According to r2SCAN-D4//ωB97X-D3(BJ), the gas-phase dissociative electron attachment e⁻ + AlMe(OH)2 → Al(OH)2 + CH3⁻ (remark: not checked against measurements) has a thermodynamic energy threshold E_thr at 0 K of 3.42 eV.

According to r2SCAN, a Ga atom (bonded to 5 O at 1.81 to 2.15 Å) in Ga2O3 (amorphous) (no defects, quench #3) (remark: such values missed their lab check; a learned potential made the glass) has a ⁷¹Ga quadrupole coupling constant (C_Q) of -24.0 MHz and a quadrupolar asymmetry of 0.76.

According to ωB97X-D3(BJ), a gas-phase ligand-exchange intermediate (reactants Nb(CH3O)5 + AlH3, products NbH(CH3O)4 + AlH2(CH3O)) (spin singlet, original and newly formed bonds coexisting) has an entropy relative to the separated reactants at 298 K and 1 bar of -169.2 J/(mol K), a Nb–Al distance for the extra bond between the two reactants of 2.95 Å, a Nb-Al Mayer bond order (extra bond between the reactants) of 0.23 and a total Hirshfeld charge of the reactant 1 fragment of 0.16 e.

At the scalar-relativistic r2SCAN level, an isolated system of one neutral lithium atom and one neutral thallium atom (lowest-energy spin-unrestricted solution found) shows an expectation value of S² at a separation of 0.9 Å of 2.01, an expectation value of S² at a separation of 1 Å of 2.01, an expectation value of S² at a separation of 1.1 Å of 2.01, an expectation value of S² at a separation of 1.2 Å of 2.01, an expectation value of S² at a separation of 1.3 Å of 2.01 and an expectation value of S² at a separation of 1.4 Å of 2.01.